First-principles data

Formula & Case & Functional & Remark & Result \\
\hline
amorphous SiO$_{2}$ surface model (OH coverage = 4.1 nm⁻²) & band of the antisymmetric deformation of CH3 bonded to O (6 modes per cell) at the reacting site after the step O-H* + Si(nPr)(OMe)3 → O-Si(OMe)3* + C3H8, slab model with a cell area of 1.5 nm² & rev-vdW-DF2 & not checked against measurements; one small patch, and a learned potential made the glass; the product may have lower forms & infrared intensity I$_{⊥}$ (per cell, field perpendicular to the surface plane) 12 km/mol \\
Ni at the (10-13)[1-210] symmetric tilt grain boundary in hcp Ru & one solute atom per 0.67 nm² & RPBE & only its sign in r2SCAN was checked against measurements & effect of solute on work of separation, per solute atom, Rice-Wang (positive = cohesion-enhancing, negative = embrittling), without solute rearrangement to other surface sites -0.25 eV \\
N_O defect near the interface of SiO$_{2}$ with the polar faces of GaN & amorphous SiO$_{2}$ on GaN(0001) (Ga face), interface no. 1, 1.3 Å from the interface into the SiO$_{2}$, nearest neighbours 1 Ga + 1 Si & HISS & one site in one model; a metastable level in HSE06; includes a wider rearrangement of the stack; the same calculation in HSE06 missed its lab check & (+2/+1) charge transition level above the VBM of GaN 0.89 eV \\
α-Al$_{2}$O$_{3}$ & Ga-for-Al substitution paired with a Cu interstitial (Ga$_{Al}$–Cu$_{i}$), charge +2, spin 1/2, about C1 symmetry, nucleus: O with 4 Al at 1.89 to 2.10 Å and 1 Cu at 2.00 Å, 2.0 Å from the atom with the most spin & HSE06 & - & ¹⁷O A-tensor eigenvalue of smallest magnitude -8.50 MHz; ¹⁷O HFC principal value A$_{ii}$ (second largest in magnitude) -8.58 MHz; largest-magnitude principal value of the ¹⁷O hyperfine tensor -34.1 MHz; core correction A$_{1c}$ to the ¹⁷O Fermi-contact hyperfine coupling 6.15 MHz \\